Calculated properties

Within HSE06-D3(BJ)//r2SCAN+rVV10 with a ωB97M-V cluster correction, the etch step (*N)3Si(NH2) + HF(g) + H2O(g) → (*N)3SiF + H2O(g) + NH3(g) (HF replacing NH2, with H2O as the proton's relay) on β-Si3N4(10-10) with 4.5 NH2 and 4.5 NH per nm² (1.32 nm² cell) (remark: not checked against measurements; a proton is already shared or passed in the adsorbed state) is found to have a simultaneous adsorption energy of both reactant molecules (below zero when bound) of -1.63 eV.

Within HSE06-D3(BJ)//r2SCAN+rVV10 with a CCSD(T) cluster correction, the etch step (*CH2)SiF(CH3)2 + HF(g) + NH3(g) → *CH3 + NH3(g) + SiF2(CH3)2(g) (HF breaking the last Si-C back bond, with NH3 as the proton's relay) on α-cristobalite SiO2(101) with 4.9 single silanols per nm² (1.63 nm² cell) (remark: not checked against measurements; a proton is already shared or passed in the adsorbed state) is found to have a simultaneous adsorption energy of both reactant molecules (below zero when bound) of -1.34 eV.